Calculated properties

trigonal WTaS₃Se (P3m1, no. 156), neutral sulfur-on-tungsten antisite defect, 24-atom cell, from the pure elements by PBE+D3(BJ) -> E_f 5.29 eV
rhombohedral NbSiC₂ (R3m, no. 160), neutral carbon monovacancy (next to 3 Nb and 1 Si), 28-atom cell, from the pure elements by MACE-MPA-0 (machine-learned potential) (remark: doubtful: it relaxed to a cell whose proportions differ from the given one's by over 8%) -> E_f 0.38 eV
monoclinic GeSi₂N₄ (Pm, no. 6), neutral germanium monovacancy (site 1 of 2), 28-atom cell, from the pure elements by PBE (remark: doubtful) -> E_f 8.96 eV
MnP-type WP, neutral tungsten monovacancy, 32-atom cell, P-rich by PET-OMAD-S (machine-learned potential) -> E_f 0.43 eV
W2MoSi6 (Fmmm), neutral Si-on-W antisite, 27-atom cell, from the pure elements by PBEsol -> E_f 4.50 eV
rhombohedral Cu₂SnMoS₆ (R3, no. 146), neutral copper monovacancy (3-fold site), 30-atom cell, from the pure elements by RPBE (remark: doubtful: it includes the strain energy of another functional's geometry) -> E_f 0.86 eV
Nb₂CP MAX phase, neutral niobium monovacancy, 32-atom cell, from the pure elements by optB88-vdW (remark: doubtful: it includes the strain energy of another functional's geometry) -> E_f 3.38 eV
orthorhombic ZrSnHf₂Si₄O₁₆ (Immm, no. 71), neutral oxygen monovacancy (site 2 of 5), 24-atom cell, from the pure elements by MACE-MPA-0 (machine-learned potential) -> E_f 6.14 eV